Simulation summary

CsRbCu₂SSe (Amm2) / r²SCAN (remark: doubtful) / directionally averaged hole effective mass (harmonic mean) 0.595 m_e
BaCa₃Pd₆Cu₂ (R3m) / GGA-PBEsol / V/N 18.4 Å^3/atom
MgWN₂ (P6₃/mmc), biaxially strained by -1% in the (0001) plane / HSE06 / theoretical electronic band gap 1.74 eV
Ta₅Nb₃N₈ (Amm2) / LDA / electronic DOS in a window of about ±0.4 eV centered on the Fermi energy 0.192 states/eV per atom